InGaZnO4 quenched into the amorphous state at 270 K ps⁻¹, In atom (bonded to 5 O; 3.98 Å from the defect) at an O vacancy (charge 0; the missing O was bonded to 1 In, 1 Ga and 2 Zn; nearest metals In at 1.6 Å, Zn at 1.8 Å, Ga at 2.3 Å, Zn at 2.8 Å and Ga at 3.4 Å) | HSE06 on r2SCAN geometries (remark: such values missed their lab check, which had only other elements; a learned potential made the glass) | ¹¹⁵In C_Q: 246 MHz